Simulation summary

| Compound | System | Functional | Remark | Infrared intensity (per cell, field normal to the surface) [km/mol] |
|---|---|---|---|---|
| α-cristobalite SiO2(101) surface with 4.9 single silanol groups per nm² | band of the bend of CH bonded to two C and Hf (mixed with the C-C stretch of CH bonded to two C and Hf; the 3rd highest in wavenumber of 6 such; 2 modes per cell) at the reacting site before the step O-Hf(C5H5)(NMe2)(OH)* + H2O → O-Hf(C5H5)(OH)2* + HNMe2 (earlier: HfCp(NMe2)3 binds at O-H and loses NMe2 as HNMe2, then H2O replaces the grafted group's NMe2 with OH, releasing HNMe2), 1.6 nm² per periodic cell | r2SCAN+rVV10 | not checked against measurements | 0.3 |